When La3Mg2Pd6 in Im-3m is calculated with r²SCAN, the shortest Mg–Pd distance is 2.73 Å and the shortest La–Pd distance is 2.98 Å.

We ran r²SCAN on cubic SnPtPdY in F-43m, no. 216 and found that its average net Bader charge per Y atom is 1.75 e, its average net Bader charge per Pd atom is -0.72 e, its average net Bader charge per Pt atom is -1.36 e and its average net Bader charge per Sn atom is 0.32 e.

We ran r2SCAN+U on monoclinic Ti2VO10P2 in P2_1/c, no. 14 and found that its avg. spin mag. moment per V (own + induced) is 3 Bohr magnetons.

We ran r²SCAN on orthorhombic CuEr2KS4 in Cmcm, no. 63 and found that its VB1–VB2 splitting is 0.11 eV.

We ran HSE06 on monoclinic VZnBaF7 in P2_1/c, no. 14 and found that its magnitude of the largest V magnetic moment within atomic spheres is 1.50 Bohr magnetons.

We ran r²SCAN on rhombohedral CoFe3Zr2 in R-3m, no. 166 and found that its formation energy from the elements is -0.20 eV atom⁻¹.

We ran r²SCAN on BaCrPuN4 in P-1 and found that its energy above the convex hull is 37 meV/atom, its E_coh per atom is 5.03 eV atom⁻¹, its density ρ is 7.16 g cm⁻³ and its DFT+SOC formation energy is -1.060 eV atom⁻¹.

When monoclinic AsS2 in C2, no. 5 is calculated with r2SCAN+rVV10, the bandgap pressure coefficient αP is -98.6 meV/GPa, the computed bandgap volume deformation potential αV is 1.48 eV, the computed aV (lowest direct gap) is 1.63 eV and the bulk modulus B is 15.0 GPa.

When orthorhombic Mg2Li3F7 in Cmc2_1, no. 36 is calculated with HSE06, the computed direct gap Eg^dir is 9.94 eV and the computed band gap in the presence of spin-orbit coupling is 9.94 eV.

We ran r2SCAN+rVV10 on rhombohedral CaSrSeS in R3m, no. 160 and found that its electron effective mass m* is 0.41 mₑ.

When tetragonal V2PaCsO7 in P4/mmm, no. 123 is calculated with r²SCAN, the Vzz(Cs) is -0.79 ×10²¹ V/m², the ηQ(Cs) is 0.00, the size of the Cs NMR quadrupolar coupling CQ is 0.065 MHz, the highest NQR transition frequency for Cs is 0.014 MHz, the Vzz(V) is 0.68 ×10²¹ V/m² and the ηQ(V) is 0.00.

When orthorhombic Cu4O9As2 is calculated with r²SCAN, the density-of-states mass of conduction electrons is 7.6 mₑ, the electron effective density of states (Nc) at 300 K is 5.2e+20 cm⁻³, the energy of the next same-spin conduction band above the lowest conduction band is 0.04 eV, the hole effective mass mp* is 18 mₑ, the density-of-states mass md* for holes is 11 mₑ and the effective density of states in the valence band at 300 K is 9e+20 cm⁻³.

We ran r2SCAN shifted to the HSE06 gap on triclinic TcAcO4F2 in P1, no. 1 and found that its direct absorption onset at α = 1 μm⁻¹ is 4.91 eV, its computed absorption edge offset above Eg is 0.01 eV, its direct absorption onset at α = 10 μm⁻¹ is 5.00 eV, its direct-transition absorption coefficient α(589 nm) is 0.00 per μm and its ideal solar cell efficiency for a 0.5 μm thick absorber with direct absorption only is 0.0 %.

When Cd2SbBr in I-42d is calculated with r2SCAN+SOC, the VB spin splitting is 54 meV, the spin splitting of the conduction band is 0.00 meV and the CB spin-splitting coefficient α is 0.09 eV Å.

When rhombohedral Zn16MgLa2 in R3m, no. 160 is calculated with r²SCAN, the average net Bader charge per La atom is 1.37 e, the average net Bader charge per Mg atom is 1.53 e and the average net Bader charge per Zn atom is -0.27 e.

We ran r2SCAN+rVV10 on tetragonal Bi5Sr8As in I-4, no. 82 and found that its shortest Sr–As distance is 3.20 Å and its shortest Sr–Bi distance is 3.34 Å.

We ran r²SCAN on HfNi2Ir in P4/mmm and found that its elastic tensor component C11 is 345 GPa, its elastic tensor component C12 is 200 GPa, its elastic tensor component C13 is 165 GPa, its elastic tensor component C33 is 282 GPa, its elastic tensor component C44 is 141 GPa and its elastic tensor component C66 is 141 GPa.

When tetragonal InAuLa6 in I4/mmm, no. 139 is calculated with r²SCAN, the average net Bader charge per La atom is 0.48 e, the average net Bader charge per Au atom is -1.52 e and the average net Bader charge per In atom is -1.35 e.

We ran r2SCAN+U on MgV2(PO4)2(OH)2 in P-1 and found that its shortest H–O distance is 0.98 Å, its shortest P–O distance is 1.52 Å, its shortest V–O distance is 1.99 Å and its shortest Mg–O distance is 2.03 Å.

We ran r2SCAN+rVV10 on trigonal Sc3SI4Br3 in P3m1, no. 156 and found that its mean atomic volume is 32.5 Å³ per atom.

When trigonal Bi2Mg2Ca in P-3m1, no. 164 is calculated with r2SCAN+rVV10, the electron effective mass m* is 0.31 mₑ.

We ran r²SCAN on La3Mn2N5 in Immm and found that its 5d orbital population per La atom (occupied states) is 1.5, its barycentre of the filled part of the La 5d band referenced to the Fermi energy is -2.33 eV, its 4f orbital population per La atom (occupied states) is 0.2, its barycentre of the filled part of the La 4f band referenced to the Fermi energy is -1.48 eV, its 3d orbital population per Mn atom (occupied states) is 5.1 and its barycentre of the filled part of the Mn 3d band referenced to the Fermi energy is -3.18 eV.

When Nb10Si3B3 in Fmm2 is calculated with r²SCAN, the 450 nm reflectance is 48 %, the 550 nm reflectance is 51 %, the 633 nm reflectance is 52 % and the 650 nm reflectance is 53 %.

We ran r²SCAN on rhombohedral Au5Sr in R32, no. 155 and found that its DOS at EF with SOC is 0.26 per eV per atom.

When tetragonal Ga3Pt4ZrSr2 in P-4m2, no. 115 is calculated with r²SCAN (remark: metallic, and in good metals electrons carry most of the heat), the Pugh ratio (K/G) is 4.45, the longitudinal elastic wave velocity (vl) is 3.44 km/s, the shear sound velocity is 1.43 km/s, the mean sound speed is 1.62 km/s, the Debye characteristic temperature is 176 K and the amorphous limit of the lattice thermal conductivity is 0.47 W/m·K.

When cubic MnHgCs2Br6 in Fm-3m, no. 225 is calculated with r2SCAN+U+rVV10, the magnitude of ms(Mn) with SOC is 4.50 Bohr magnetons.

We ran r²SCAN on Y2Cu4AlSi3 in P-4m2 and found that its 450 nm reflectance is 51 %, its 550 nm reflectance is 45 %, its 633 nm reflectance is 48 % and its 650 nm reflectance is 48 %.

When TaNb5Mo6 in Immm is calculated with r²SCAN, the computed band-gap energy is 0.00 eV.

We ran r²SCAN on tetragonal CoHfGe2 in P4/nmm, no. 129 and found that its density of states at the Fermi energy is 0.40 per eV per atom.

We ran r²SCAN on InNbS2 in P-6m2 and found that its shortest Nb–S distance is 2.47 Å and its shortest In–S distance is 2.80 Å.

When trigonal PdSrBa in P3m1, no. 156 is calculated with r2SCAN+rVV10, the 5p orbital population per Ba atom (occupied states) is 6.0, the barycentre of the filled part of the Ba 5p band referenced to the Fermi energy is -14.19 eV, the 4d orbital population per Pd atom (occupied states) is 9.7 and the barycentre of the filled part of the Pd 4d band referenced to the Fermi energy is -2.96 eV.

When monoclinic SrRhP2O8 in C2/m, no. 12 is calculated with r²SCAN, the mean atomic volume is 12.7 Å³ per atom.